DFT results

Crystal, Space group, System, Method, Remark, Result
Ga3AlP4, P-43m, "Gd on Ga's site, an ordered alloy, with the pure elements as reservoirs", r2SCAN with HSE06 band edges, not converged with the cell's size; the guest's 4f shell is frozen; not checked against measurements, defect formation energy at mid-gap -0.08 eV; most stable charge state with the Fermi level at midgap 0.00 e
indium aluminum phosphide (InAl3P4), "P-43m, No. 215", "Sc at the In position, ordered structure, atoms exchanged with the bulk elements", HSE06, a hybrid suits this metal reservoir poorly; not checked against measurements, "defect formation energy at mid-gap -1.22 eV; most stable charge state with the Fermi level at midgap 0.00 e; formation energy (charge 0, Fermi level at VBM) -1.22 eV"
InAlP2, P-4m2, "Cd on Al's site, with the pure elements as reservoirs", r2SCAN with HSE06 band edges, not checked against measurements, defect formation energy at mid-gap 1.29 eV; most stable charge state with the Fermi level at midgap -1 e
hafnium zirconium oxide (HfZrO4), "Cmmm, No. 65", "Be at the Hf position, μi = μi(pure element) for every species", rev-vdW-DF2 with HSE06 band edges, not checked against measurements, defect formation energy at mid-gap 5.41 eV; most stable charge state with the Fermi level at midgap -2 e